| formula | space group | case | theory | remark | result |
|---|---|---|---|---|---|
| fully NH-covered TiN(111), with NH on the N sites that continue the bulk lattice | - | Zr atom (in C6H18N3Zr; bonded to 3 N, and to 3 N of the surface) of the adsorbed product of the step N-H* + Zr(NMe2)4 → N-Zr(NMe2)3* + HNMe2, coverage 1.08 per nm² | PBEsol ΔSCF on r2SCAN+rVV10 geometries | not checked against measurements; an idealized termination; the product may have lower forms; less sure for a transition metal in a compound | core-level Zr 3d5/2 binding-energy shift (relative to Zr bonded to 4 N in gaseous Zr(NMe2)4, after adding the adsorbate-free surface's work function) -2.06 eV |
| the gas-phase protolysis Ru(C2H5)Cp(CO)2 + CH3SH → Ru(CH3S)Cp(CO)2 + C2H6 | - | - | ωB97M-V//ωB97X-D3(BJ) | this method missed its lab check on transition metals' reaction enthalpies | ΔH_r(T = 298 K) -81.6 kJ/mol; Gibbs free energy of the products relative to the reactants at 100 °C and 1 bar -76.0 kJ/mol; Gibbs free energy of the products relative to the reactants at 200 °C and 1 bar -74.2 kJ/mol; Gibbs free energy of the products relative to the reactants at 300 °C and 1 bar -72.3 kJ/mol; Gibbs free energy of the products relative to the reactants at 400 °C and 1 bar -70.3 kJ/mol |
| hydroxylated m-HfO2(-111) with terminal and bridging OH coverages of 2.3 and 2.3 nm⁻² | - | Cl atom (bonded to S, and to Hf of the surface) of intact adsorbed SOCl2, coverage 0.76 per nm² | PBEsol ΔSCF on r2SCAN+rVV10 geometries | its lab check passed, but had no case like this; partly dissociated, with a bond stretched by over 18%; at best metastable, as a reacted form is lower | Cl 2p3/2 BE (vs. E_vac of the adsorbate-free surface, one-point calibration to experiment) 203.42 eV |
| β-Si3N4 | P63/m | B on Si's site next to O on N's site, on the N site with 3 Si neighbours at a mean 1.74 Å, net spin 1 μB at charge -1 and 0 μB at charge -2, in a metastable form at charge -2 | HISS | one charge is never the lowest (negative U); the pair isn't bound at some charges; this method missed its lab check | E(−/2−) - E_VBM 5.92 eV; E_CBM - E(−/2−) 0.70 eV |
| monolayer of In2SSe2 adopting the α-In2Se3 structure, layer sequence Se–In–Se–In–S from top to bottom | - | the polar form is the one with its fourfold metal below, uniform polarization reversal at fixed lattice | HSE06 on r2SCAN+rVV10 geometries | not checked against measurements; rough at this method's coarser settings; not at this method's own saddle | ΔE_sw from the polar form 50.61 meV per 5-atom cell |
| Al adatom on freestanding monolayer buckled arsenene | - | - | r2SCAN+rVV10+SOC | such values missed their lab check | E(+/0) - E_VBM 0.75 eV; E_CBM - E(+/0) 1.05 eV; charge-state transition energy E(+1/0) on the absolute vacuum scale -4.80 eV; E(0/−) - E_VBM 1.55 eV; E_CBM - E(0/−) 0.25 eV; charge-state transition energy E(0/-1) on the absolute vacuum scale -4.00 eV |
| Hf0.5Zr0.5O2:(Ge,Ce) in the polar Pca2₁ phase, on 6.25% and 6.25% of cation sites respectively | - | stress-free, one quasi-random Hf14Zr14Ge2Ce2O64 cell, uniform polarization reversal through the tetragonal structure | r2SCAN+rVV10 | not checked against measurements | energy difference between the reversed and initial states at fixed dopant positions -8.1 meV per formula unit; P_sp (half the switching charge along c) 41.3 μC/cm2 |
| amorphous In-Ga oxide (In:Ga = 1:2) | - | O atom (bonded to 4 Ga; 3.39 Å from the defect) at an O vacancy (charge 0; the missing O was bonded to 2 In and 1 Ga; nearest metals Ga at 1.6 Å, In at 1.7 Å, In at 2.7 Å, In at 2.9 Å and Ga at 3.4 Å) | r2SCAN | such values missed their lab check; a learned potential made the glass | nuclear quadrupole coupling constant C_Q of ¹⁷O 2.26 MHz; EFG asymmetry parameter η 0.79 |